With RPBE, we obtain for the (010) facet of CdCu2SiTe3Se [Cm] (remark: relaxed again to a volume 9% larger than its try's) an adsorption energy of H by RPBE of 0.54 eV.
With RPBE, we obtain for the (114) surface of Pd4Au3In [I4/mmm] an adsorption energy of H by RPBE of -0.21 eV.